First-principles data

ordered Cd₀.₂₅Hg₀.₇₅Se₀.₇₅S₀.₂₅ (space group R3m); PET-MAD-S 1.6 (machine-learned potential); ΔH_f: -0.38 eV per atom
Pt₁₀PbGeP₂ (space group I4/mmm); r²SCAN; ΔH_f: -0.27 eV per atom
NbFeP (space group Pnma); LDA (remark: doubtful: it includes the strain energy of another functional's geometry); ΔH_f: -1.06 eV per atom
CaSc4Pd5 (space group P4/mmm); HSE06 (remark: doubtful: it includes the strain energy of another functional's geometry); ΔH_f: -1.01 eV per atom
Mg₄La₅Al (space group P4/mmm); r²SCAN; ΔH_f: -0.18 eV per atom
Sn₄BiTe₅ (space group I4/m); r²SCAN; ΔH_f: -0.20 eV per atom
Hf₃UN₄ (space group Pm3̄m); MACE-MPA-0 (machine-learned potential); ΔH_f: -1.69 eV per atom
Mn₄RhAu₃Sb₄ (space group P4̄3m); SevenNet-l3i5 (machine-learned potential); ΔH_f: -0.09 eV per atom
Ca₂Pd₃Ag (space group R3̄m); HSE06 (remark: doubtful: it includes the strain energy of another functional's geometry); ΔH_f: -0.68 eV per atom
YbNi₂Ge₂ (space group I4/mmm); rev-vdW-DF2 (remark: doubtful: it includes the strain energy of another functional's geometry); ΔH_f: -0.62 eV per atom
V₄Co₅ (space group I4/mmm); GAM (remark: doubtful: it includes the strain energy of another functional's geometry); ΔH_f: 0.06 eV per atom
Ta₂AgAl₃ (space group P6₃/mmc); HSE06 (remark: doubtful: it includes the strain energy of another functional's geometry); ΔH_f: -0.29 eV per atom
Bi2PbSnO6 (space group R3); MACE-MPA-0 (machine-learned potential); ΔH_f: -1.42 eV per atom
Sc2Fe3Al (space group P63/mmc); PBEsol; ΔH_f: -0.36 eV per atom
Ca₃MgIn₄ (space group P4/mmm); HSE06 (remark: doubtful: it includes the strain energy of another functional's geometry); ΔH_f: -0.40 eV per atom
Sr₂SnI₆ (space group C2/m); r2SCAN+D3(BJ); ΔH_f: -1.73 eV per atom
AgBiOSe (space group P4/nmm); PBEsol; ΔH_f: -0.67 eV per atom
Cr₁₂Ir₃Rh (space group Fm3̄); PBEsol; ΔH_f: -0.04 eV per atom
LaRuIrB₂ (space group I4̄m2); PBEsol; ΔH_f: -0.58 eV per atom
Pd₄AuSn (space group C2/m); PET-OMAD-S (machine-learned potential); ΔH_f: -0.36 eV per atom
Zr₄NbC₅ (space group R3̄m); PET-OMAD-S (machine-learned potential); ΔH_f: -0.90 eV per atom
Ag₂Cu₄Al (space group R3m); optB88-vdW (remark: doubtful: it includes the strain energy of another functional's geometry); ΔH_f: 0.08 eV per atom
Ba₄Pb₂HfO₈ (space group I4/mmm); r²SCAN; ΔH_f: -2.60 eV per atom
ordered Ta₀.₅Nb₀.₅W₂Mo (space group P4̄m2); HSE06; ΔH_f: -0.11 eV per atom